Simulation summary

crystal, symmetry, method, volume [Å³/atom]
HfTi3B8, P6/mmm, DFT-r2SCAN, 8.9